[PET-OMat-S (machine-learned potential)] VWNbC3 (Imm2): lowest Γ-point phonon frequency excluding acoustic modes (imaginary reported as negative) = 60.10 cm-1